First-principles data

| Formula | Symmetry | System | Method | Result |
|---|---|---|---|---|
| RuRh | R-3m | neutral Rh vacancy, 32-atom cell | DFT (PBE) | mean outward shift of the defect site's first shell of neighbours -0.024 Å; largest shift of a host atom 0.030 Å |
| orthorhombic NiGe | Pnma | (010) surface, 6.9 Å film | DFT (LDA) | surface energy 1.87 J/m2 |